First-principles data

With HSE06, we obtain for LaRuIrP$_{2}$ (100) (P4/nmm) (8.4 Å thick layer) a work function of 3.84 eV.
Calculations on Te$_{\mathrm{Se}}$ (2-fold site) in a sheet of WSnS$_{2}$Se$_{2}$ (Te doping level: 8.33%) with LDA (remark: doubtful) yield a work function of 5.86 eV.
Calculations on PdBiSe (001) (P2$_{1}$3) (9.6 Å thick layer) with MGGAC yield a work function of 4.68 eV.
With LDA, we obtain for KFeAs (100) (P4/nmm) (9.6 Å thick layer) a work function of 2.65 eV.